HSE06 ΔSCF on r²SCAN+rVV10 geometries run on amorphous HfO2 with 6.7 OH per nm², C atom (bonded to 2 H and 2 C; one of 2 alike) of intact adsorbed BuNH2, coverage 0.84 per nm² (remark: not checked against measurements; one small patch, and a learned potential made the glass) finished: core-level C 1s binding-energy shift (relative to C bonded to 2 H and 2 C in gaseous BuNH2, a mean over 2 such atoms) = -0.83 eV